Compound & System & Method & Remark & Result \\
\hline
amorphous SiO2 with 4.1 OH per nm² & benzoic acid adsorbed, 1.45 nm² cell & r2SCAN+rVV10 & one patch of a glass that a learned potential made; the slab has a lower form & shortest distance from the molecule's O to the surface's H 1.66 Å; shortest distance from the molecule's H to the surface's O 1.86 Å; net Bader charge of the adsorbed molecule 0.05 e \\
(0001) surface of β-Si$_3$N$_4$ with 6.0 OH and 6.0 NH groups per square nanometre & tricarbonyl(trimethylenemethane)ruthenium adsorbed, 1.50 nm² supercell & r2SCAN+rVV10 & the slab has a lower form & shortest distance from the molecule's O to the surface's H 2.45 Å; net Bader charge of the adsorbed molecule -0.01 e \\
amorphous Al$_2$O$_3$ surface with an OH density of 7.2 nm⁻² & MoO2Cl2 adsorbed on a full inhibitor layer of methanethiol (bound by MeSH + OH* → CH3S* + H2O; 4.5 per nm²), less one molecule per cell,, 1.11 nm² supercell & r2SCAN+rVV10 & one patch of a glass that a learned potential made; the slab has a lower form & shortest distance from the molecule's O to the surface's H 1.62 Å; shortest distance from the molecule's Mo to an inhibitor's S 2.55 Å; height of the precursor's Mo above the undisturbed layer's top heavy atom -0.3 Å; net Bader charge of the adsorbed molecule -0.31 e \\